Computed values

reaction Ni(CH2CHCH2)Cp(g) + 8 H2O2(g) → Ni(s) + 8 CO2(g) + 13 H2(g) by rev-vdW-DF2 (remark: this method missed its lab check, putting depositions too far uphill) -> reaction energy (electronic) -21.47 eV, Gibbs free energy of reaction at 200 °C and 1 bar partial pressure of each gas -30.39 eV, Gibbs free energy of reaction at 300 °C and 1 bar partial pressure of each gas -31.75 eV, Gibbs free energy of reaction at 400 °C and 1 bar partial pressure of each gas -33.13 eV
reaction MoH2Cp2(g) + 2 SiH4(g) → MoSi2(s) + CpH(g) + 5/2 C2H2(g) + 9/2 H2(g) by optB88-vdW//rev-vdW-DF2 (remark: this method missed its lab check, putting depositions too far uphill) -> reaction energy (electronic) 3.89 eV, Gibbs free energy of reaction at 200 °C and 1 bar partial pressure of each gas 0.28 eV, Gibbs free energy of reaction at 300 °C and 1 bar partial pressure of each gas -0.40 eV, Gibbs free energy of reaction at 400 °C and 1 bar partial pressure of each gas -1.10 eV